Calculated properties

BEEF-vdW predicts that CaMg2Cu2 (P-1) has a density of states N(E) averaged over approximately E_F ± 0.4 eV of 0.481 states/eV per atom.
PBEsol predicts that Se substituting for P in Nb5B2P (I4/mcm) (25% Se) has a density of states N(E) averaged over approximately E_F ± 0.4 eV of 0.314 states/eV per atom.
HSE12s predicts that a K_{La} center (9-fold site) in Pt2La2Ge3 (P21/m, No. 11) (1 in 8) has a density of states N(E) averaged over approximately E_F ± 0.4 eV of 0.296 states/eV per atom.
HSE03 gives a P_{Se} center (4-fold site) in Bi5Se8 (F-43m, No. 216) (3.12% P) (remark: doubtful: the average over energy may be far from the value at the Fermi level itself, and can even change the other way) a density of states N(E) averaged over approximately E_F ± 0.4 eV of 0.251 states/eV per atom.
HSE12 predicts that a V_{Al} (q = 0) center (site 5 of 5) in Al5InN4P2 (Cm, No. 8) (36-atom cell) has a density of states N(E) averaged over approximately E_F ± 0.4 eV of 0.090 states/eV per atom.
AM05 gives a Cd_{Ti} center in Ti4O5 (I4/m, No. 87) (6.25% Cd) a density of states N(E) averaged over approximately E_F ± 0.4 eV of 0.410 states/eV per atom.
optB88-vdW gives ZrHfSeTe3 (P1, No. 1) a density of states N(E) averaged over approximately E_F ± 0.4 eV of 0.230 states/eV per atom.
r²SCAN predicts that a Ca_{Pt} center in L10 PtCo (1 in 16) has a density of states N(E) averaged over approximately E_F ± 0.4 eV of 0.825 states/eV per atom, a spin polarization around the Fermi energy of -64.98 %, a total magnetic moment per cell of 36.91 Bohr magnetons and a largest single-site spin moment (m_max) of 2.091 Bohr magnetons.